Simulation summary

Task: estimate the DFT-r2SCAN result for tetragonal Cu3YBa2O6 [P4/mmm, No. 123] (at 300 kelvin).
Answer: κL,a 5.3 W/m-K, lattice contribution to the b-axis thermal conductivity 5.3 W/m-K and lattice thermal conductivity along the c axis 1.6 W/m-K

Q: What does DFT-r2SCAN give for ordered Mg0.75Zn0.25O [R-3m, No. 166] (at 300 kelvin)?
A: The phonon thermal conductivity is 13 W/m-K, the isotope-pure lattice thermal conductivity (LTC) is 14 W/m-K, the lattice thermal conductivity κL for 100 nm grains is 9.6 W/m-K, the lattice heat diffusivity is 3.9 mm²/s, the constant-volume heat capacity is 3.38 MJ/(m³ K) and the anharmonic phonon linewidth as a percentage of phonon frequency (weighted by heat capacity) is 1.6.

Task: estimate the r2SCAN+rVV10 result for K3Au3As2 (potassium gold arsenide) [R-3m, No. 166] (at 300 kelvin).
Answer: phonon thermal conductivity 0.63 W/m-K, isotope-pure lattice thermal conductivity (LTC) 0.63 W/m-K, lattice thermal conductivity κL for 100 nm grains 0.53 W/m-K, lattice heat diffusivity 0.42 mm²/s, constant-volume heat capacity 1.51 MJ/(m³ K) and anharmonic phonon linewidth as a percentage of phonon frequency (weighted by heat capacity) 5.6

Task: estimate the r2SCAN+rVV10 result for Ca2SrBaSb2O [I4mm, No. 107] (at 600 kelvin).
Answer: phonon thermal conductivity 1.9 W/m-K, isotope-pure lattice thermal conductivity (LTC) 1.9 W/m-K, lattice thermal conductivity κL for 100 nm grains 1.5 W/m-K, lattice heat diffusivity 1.3 mm²/s, constant-volume heat capacity 1.42 MJ/(m³ K) and anharmonic phonon linewidth as a percentage of phonon frequency (weighted by heat capacity) 5.6

Q: What does DFT-r2SCAN give for NiLa6Ge2S14 [P3, No. 143] (at 600 kelvin)?
A: The phonon thermal conductivity is 0.90 W/m-K, the isotope-pure lattice thermal conductivity (LTC) is 0.90 W/m-K, the lattice thermal conductivity κL for 100 nm grains is 0.75 W/m-K, the lattice heat diffusivity is 0.52 mm²/s, the constant-volume heat capacity is 1.72 MJ/(m³ K) and the anharmonic phonon linewidth as a percentage of phonon frequency (weighted by heat capacity) is 5.6.

Task: estimate the r2SCAN+U result for La4NiCo3O12 (lanthanum nickel cobalt oxide) [P-1, No. 2] (at 300 kelvin).
Answer: phonon thermal conductivity 3.8 W/m-K, isotope-pure lattice thermal conductivity (LTC) 3.8 W/m-K, lattice thermal conductivity κL for 100 nm grains 2.9 W/m-K, lattice heat diffusivity 1.3 mm²/s, constant-volume heat capacity 2.91 MJ/(m³ K) and anharmonic phonon linewidth as a percentage of phonon frequency (weighted by heat capacity) 2.6

Q: What does r2SCAN+U give for Sr2MnTiO6 (strontium manganese titanium oxide) [P4/mmm, No. 123] (at 300 kelvin)?
A: The κL,a is 6.9 W/m-K, the lattice contribution to the b-axis thermal conductivity is 6.9 W/m-K and the lattice thermal conductivity along the c axis is 8.8 W/m-K.

Q: What does r2SCAN+rVV10 give for BaPtTe [P63/mmc] (at 300 K) (remark: metallic, and in good metals electrons carry most of the heat; the lattice part leaves out scattering by electrons, so may be too high)?
A: The κL,a is 2.4 W/m-K, the lattice contribution to the b-axis thermal conductivity is 2.4 W/m-K and the lattice thermal conductivity along the c axis is 1.9 W/m-K.

Task: estimate the DFT-r2SCAN result for Ca2CdP2 [Cmc21] (at 600 K).
Answer: phonon thermal conductivity 1.4 W/m-K, isotope-pure lattice thermal conductivity (LTC) 1.4 W/m-K, lattice thermal conductivity κL for 100 nm grains 1.1 W/m-K, lattice heat diffusivity 0.81 mm²/s, constant-volume heat capacity 1.71 MJ/(m³ K) and anharmonic phonon linewidth as a percentage of phonon frequency (weighted by heat capacity) 4.6

Task: estimate the DFT-r2SCAN result for Cu2HfTe3 (copper hafnium telluride) [C2/m, No. 12] (at 600 kelvin).
Answer: κL,a 1.0 W/m-K, lattice contribution to the b-axis thermal conductivity 1.7 W/m-K and lattice thermal conductivity along the c axis 0.82 W/m-K

Task: estimate the r2SCAN+rVV10 result for Bi2Ba2O2Se3 [C2/m, No. 12] (at 600 kelvin).
Answer: κL,a 0.60 W/m-K, lattice contribution to the b-axis thermal conductivity 1.3 W/m-K and lattice thermal conductivity along the c axis 0.57 W/m-K

Task: estimate the DFT-r2SCAN result for BiB3O6 [Pca21] (at 600 K).
Answer: κL,a 2.7 W/m-K, lattice contribution to the b-axis thermal conductivity 2.9 W/m-K and lattice thermal conductivity along the c axis 4.2 W/m-K